HSE06-D3//r2SCAN+rVV10 predicts that C₂H₆ on the 2×1 reconstructed Si(100) surface terminated by one F per dimer atom (molecular adsorbate, areal density 0.85 nm⁻²) (remark: not checked against measurements) has an E_ads (negative for stable adsorption) of -0.16 eV.

rev-vdW-DF2//r2SCAN+rVV10 predicts that C2H6 adsorbed on α-cristobalite SiO2(101) with 2.4 OSiMe3 and 2.4 OH per nm² (coverage 0.61 per nm², intact) (remark: not checked against measurements; one of several forms of this termination) has an E_ads (negative for stable adsorption) of -0.28 eV.

vdW-DF2 predicts that acetylacetone (enol) adsorbed on Ru(0001), with a full layer of H in fcc hollows (molecular adsorbate, areal density 0.99 nm⁻²) (remark: not checked against measurements) has an E_ads (negative for stable adsorption) of -0.53 eV.

ωB97M-V//r2SCAN+rVV10 gives SiH2Cl2 adsorbed on amorphous Al2O3 with 7.2 F per nm² (coverage 0.90 per nm², intact) (remark: not checked against measurements; one small patch, and a learned potential made the glass; the surface is metastable, as it has a lower form) an E_ads (negative for stable adsorption) of -0.77 eV.

r2SCAN+rVV10 predicts that 1-dimethylamino-2-propanol adsorbed on bare Cu(111) (molecular adsorbate, areal density 1.14 nm⁻²) (remark: this method missed its lab check) has an E_ads (negative for stable adsorption) of -1.05 eV.

rev-vdW-DF2 gives MoCl₅ on Mo(111) (remark: this method missed its lab check; some starts fell apart, so it may be short-lived) an adsorption energy (negative values indicate binding) of -6.95 eV and a formation energy w.r.t. Mo(s) + HCl(g) + H₂(g) of -7.62 eV.

ωB97M-V//r2SCAN+rVV10 predicts that AlMe2Cl adsorbed on bare rutile TiO2(110) (molecular adsorbate, areal density 0.87 nm⁻²) (remark: not checked against measurements; depends on the slab's thickness; counts from the monomer, though the vapour can be largely dimers) has an E_ads (negative for stable adsorption) of -2.12 eV.

rev-vdW-DF2//r2SCAN+rVV10 gives pyridine adsorbed on fluorinated bixbyite Y2O3(111), with 3.1 bridging F per nm² (molecular adsorbate, areal density 0.52 nm⁻²) (remark: not checked against measurements) an E_ads (negative for stable adsorption) of -1.19 eV.